Formula  Symmetry  Method  Rms displacement along one axis at 0 K (Ca) [Å]  Rms displacement along one axis at 0 K (W) [Å]  Rms displacement along one axis at 0 K (O) [Å]
W3Ca2O8  No. 8  r²SCAN+U  0.046  0.025  0.052